Compound	Symmetry	Case	Theory	Remark	Substitution energy [eV]
orthorhombic ordered W0.75Mo0.25Si2	Cmmm, no. 65	As(Si) defect (next to 1 Mo, 5 Si and 4 W), 1 in 24	DFT (r2SCAN)	-	1.30
Ti4InAlC2	P-6m2	N substituting for C, 1 in 8	DFT-PBE	doubtful: it includes the strain energy of another functional's geometry	-2.12
hexagonal Hf3Sb	P63/mmc, no. 194	Ga(Sb) defect, 1 in 6	DFT (LDA)	doubtful: it includes the strain energy of another functional's geometry	0.06
InGaAl4N6	Cm	O substituting for N (site 1 of 6), 1 in 24	DFT (LDA)	doubtful: it includes the strain energy of another functional's geometry	-0.73
monoclinic Hf3Nb2C5	C2/m, no. 12	N(C) defect (site 3 of 3), 1 in 15	DFT-PBEsol	doubtful: it relaxed to a cell whose proportions differ from the given one's by over 8%	-1.60
orthorhombic TiTaSi4	F222, no. 22	Nb(Ti) defect, 1 in 6	DFT (r2SCAN)	-	0.19
trigonal Pd5Ni	P-3m1, no. 164	Li(Pd) defect (site 1 of 3), 1 in 20	PET-OMat-S (machine-learned potential)	-	-1.20
tetragonal PbSiGe2	P-4m2, no. 115	B(Si) defect, 1 in 8	SevenNet-l3i5 (machine-learned potential)	-	0.85
monoclinic ordered Ge0.7Si0.3	Cm, no. 8	P(Si) defect (next to 3 Ge and 1 Si), 1 in 9	DFT-PBE	doubtful: it includes the strain energy of another functional's geometry	0.46
rhombohedral ordered Cd0.5Hg0.5S0.75Se0.25	R3m, no. 160	In(Hg) defect (next to 3 S and 1 Se), 1 in 8	PET-MAD-S 1.6 (machine-learned potential)	-	-1.12
trigonal ZnSiN2	P3m1, no. 156	Sb(Si) defect, under +1.2% of biaxial strain in the (0001) plane (on the ordered crystal's own axes), 1 in 9	DFT (LDA)	doubtful: it includes the strain energy of another functional's geometry	4.04
Pd	Fm-3m	Cd substituting for Pd, 1 in 27	DFT-PBEsol	-	-1.06